Calculated properties

Sn3Te4 (space group R-3m), +0.75% biaxial strain in the (0001) plane
functional: r2SCAN+rVV10
volume: 33 Å³/atom

Pb3SnSe3Te (space group No. 38), -2% equibiaxial strain in (001)
functional: TASK
photon energy at which the absorption coefficient reaches 10 μm⁻¹: 1.739 eV
R(589 nm): 46.53 %
n at 589 nm: 4.992
k at 589 nm: 1.199
n at 193 nm: 0.712
k at 193 nm: 1.661

Pd2S (space group No. 194)
functional: M11-L
density of states N(E) averaged over approximately E_F ± 0.2 eV: 0.552 states/eV per atom

La2PdNiBi2 (space group No. 187), in the unit cell of La2PdNiSb2
functional: r2SCAN
density of states N(E) averaged over approximately E_F ± 0.2 eV: 0.429 states/eV per atom

CoNi3PbGe (space group No. 156)
functional: LDA
calculated E_gap: 0.0 eV

CsRbMgI4 (space group I4mm)
functional: PET-MAD-S 1.6 (machine-learned potential)
volume: 45 Å³/atom

Ga6P4SbAs (space group No. 21), in the unit cell of In6P4SbAs
functional: GFN1-xTB (tight binding)
Hill-averaged shear modulus G_H: 25.07 GPa
Young's modulus (Voigt–Reuss–Hill average): 57.90 GPa
polycrystalline Poisson's ratio ν (Hill average): 0.155
polycrystalline longitudinal sound velocity: 4.093 km/s
v_t (polycrystal): 2.617 km/s
Θ_D (elastic): 282.2 K

Sr2RhPtSi2 (space group P-4m2), on the lattice of Sr2RhCoSi2
functional: HSE06
density of states N(E) averaged over approximately E_F ± 0.2 eV: 0.259 states/eV per atom

Y3PbC (space group No. 221), +1.6% equibiaxial strain in (110)
functional: r2SCAN
calculated E_gap: 0.0 eV

TiC (space group P63/mmc), at 2 GPa
functional: rMS-RPBEl
density of states N(E) averaged over approximately E_F ± 0.2 eV: 0.248 states/eV per atom
average v_F: 4.446 10⁵ m/s

NbGe (space group Immm)
functional: r2SCAN
lattice parameter a: 3.427 Å
b lattice parameter: 5.195 Å
unit-cell edge length c: 7.925 Å
ρ: 7.794 g/cm³
mean nearest-neighbour (NN) spacing: 2.580 Å
minimum first-shell coordination distance d_min of Ge: 2.479 Å

Rb3CrTe4 (space group No. 217), -1.5% (001) biaxial strain, out-of-plane dimension fixed
functional: WC
net magnetization: 0.1 μ_B/atom